Computed values

| Crystal | Symmetry | Method | Remark | Result |
|---|---|---|---|---|
| HoMoO4F | P21/c | r2SCAN shifted to the HSE06 gap | 4f levels left out | energy at which direct absorption first reaches 1 per micrometre 5.38 eV; calculated offset of the absorption onset above the band gap 0.13 eV; energy at which direct absorption first reaches 10 per micrometre 5.44 eV; α_direct at λ = 589 nm 0.00 per μm; ideal solar cell efficiency η (thickness L = 0.5 μm, direct absorption) 0.0 % |
| Mn2Rh5InB2 | P4/mbm | DFT-r2SCAN | - | heat of formation -0.51 eV atom⁻¹ |